RPBE//rev-vdW-DF2 gives the reaction Mo((CH3)3CN)2Cl2* → Mo(CH3C(CH2)(CH3)N)((CH3)3CN)Cl2* + H* on Mo(110) precovered with 9.1 CO per nm² (surface cell area 1.75 nm²) (remark: the surface itself rearranges; the layer rearranges into a higher form than its reference, and a lower one may exist; it may split as it lands; a ligand has nearly left the adsorbed molecule; the reactant is unbound in this method, so this means little) a forward activation barrier from the adsorbed reactant of 0.99 eV.
rev-vdW-DF2 predicts that the surface step Co(CH2CHCH2)(CO)3(ads) → Co(CH2CHCH2)(CO)2(ads) + CO(ads) on Co/Si-terminated CoSi(100) with a preadsorbed CH2CHCH2 coverage of 2.6 nm⁻² (surface cell area 1.56 nm²) (remark: this method missed its lab check on clean surfaces' barriers; the barrier may be too high, as the path starts above the reactants' lowest state) has a forward activation barrier from the adsorbed reactant of 0.90 eV.
RPBE//rev-vdW-DF2 gives the reaction HCl* → Cl* + H* on Ni-terminated δ-Ni2Si(100) (axes b < a < c) precovered with 3.8 SiCl per nm² (surface cell area 1.05 nm²) a forward activation barrier from the adsorbed reactant of 0.22 eV and a reverse activation barrier from the separately adsorbed products of 0.80 eV.
rev-vdW-DF2 gives the reaction NH3* → NH2* + H* on Ru(0001) precovered with 3.1 Me-amd per nm² (1.59 nm² cell, Me-amd: N,N'-dimethylacetamidinate) (remark: this method missed its lab check on clean surfaces' barriers) a forward activation barrier from the adsorbed reactant of 1.19 eV, a reverse activation barrier from the separately adsorbed products of 1.64 eV and a saddle-point energy with respect to the gaseous reactant of 0.65 eV.
r2SCAN+rVV10//rev-vdW-DF2 predicts that the ring-opening step cyclo[C(CH2C)CHCHCHCH]* -> CHCHCHCHCCH2C* on the Ir(100) surface (remark: the same calculation in rev-vdW-DF2 missed its lab check) has a forward activation barrier from the adsorbed reactant of 1.07 eV.
rev-vdW-DF2 gives CH3CH2CH3(a) → CH3CH2CH2(a) + H(a) on the Rh(100) facet (remark: this method missed its lab check) a forward activation barrier from the adsorbed reactant of 0.45 eV and a saddle-point energy with respect to the gaseous reactant of 0.02 eV.
rev-vdW-DF2 predicts that *CHCOH → *CHCO + *H on the Al/Ru-terminated RuAl(110) facet (remark: this method missed its lab check) has a forward activation barrier from the adsorbed reactant of 0.90 eV and a saddle-point energy with respect to the gaseous reactant of -2.52 eV.
r2SCAN+rVV10//rev-vdW-DF2 gives the reaction Cu(dmap)2* → Cu(CH3N(CH3)CH2C(CH3)O)(dmap)* + H* on Al-terminated θ-CuAl2(001) (dmap: 1-dimethylamino-2-propoxide) (remark: the same calculation in rev-vdW-DF2 missed its lab check; a bond is so stretched that an adsorbate may be little more than its pieces; the barrier may be too low, as DFT didn't follow the whole path; the barrier may be far too high, as the path may not begin at the reactant's lowest pose) a forward activation barrier from the adsorbed reactant of 1.81 eV.